Si-I, Au–N complex ($\mathrm{Au_{Si}}$–$\mathrm{N_{Si}}$), charge -1, spin 1/2, about Cs symmetry, nucleus: Au with 3 Si at 2.36 to 2.38 Å, part of the defect and with the most spin / PBEsol on HSE06 geometries (remark: transition-metal guests' couplings missed their lab check; the orbital term is left out, and may be large) / isotropic part of the ¹⁹⁷Au hyperfine tensor: -15.5 MHz / dipolar part T of the ¹⁹⁷Au hyperfine coupling (A∥ = a$_{iso}$ + 2T): 16.1 MHz
α-quartz SiO$_2$ in P3$_2$21, trigonal, Au interstitial ($\mathrm{Au_{i}}$), charge +2, spin 1/2, about C2 symmetry, nucleus: Au with 2 O at 2.04 Å, part of the defect and with the most spin / DD-PBE0 on HSE06 geometries (remark: transition-metal guests' couplings missed their lab check; the orbital term is left out, and may be large) / isotropic part of the ¹⁹⁷Au hyperfine tensor: 338 MHz / dipolar part T of the ¹⁹⁷Au hyperfine coupling (A∥ = a$_{iso}$ + 2T): 26.9 MHz